Ba6Y2Al4O15 (P2/c) by DFT-r2SCAN → volume per atom 15.7 Å³/atom
PtVO4 (P2_1/m) by r²SCAN+U → volume per atom 11.1 Å³/atom
SiSe2 (Ibam) by DFT-HSE06 → volume per atom 35.5 Å³/atom
GeMoN2S (P3m1) by DFT-HSE06 → volume per atom 14.7 Å³/atom